Within PBEsol, Y2AlIr3 (space group R-3m) is found to have a ΔEf of -0.90 eV/atom. As substituting for Ge (site 2 of 2) in Si2CGe (space group Cmm2) (25% As) was studied in LDA, where its density of states within about 0.4 eV of the Fermi energy equals 0.143 states/eV per atom. a (100)-oriented intermetallic Pu2Pd2In surface (space group P4/mbm, #127) (3.7 Å slab) was studied in LDA (remark: not the ground state), where its magnetization M equals 2.29 μ_B/atom. Within LDA, Ba2PbBr3I3 (space group P-62m, #189) is found to have a calculated bandgap energy of 2.70 eV. Within WC, Ca2AgO6I (space group R3, #146) is found to have a calculated widest band gap in the vicinity of the Fermi level of 1.623 eV and a calculated ε(lowest unoccupied) − ε(highest occupied) of 1.227 eV. Li substituting for Zn in CaZn (space group R-3m) (1 in 14) was studied in PBEsol, where its density of states within about 0.4 eV of the Fermi energy equals 0.774 states/eV per atom. Palladium replacing beryllium in wurtzite-derived BeSiN2 (1 of 8 replaced) was studied in r2SCAN, where its substitutional energy equals 6.87 eV. a (010)-oriented InAlPSb surface (space group P2_1/m, #11) (9.9 Å slab) was studied in TASK, where its density of states within about 0.2 eV of the Fermi energy equals 0.276 states/eV per atom.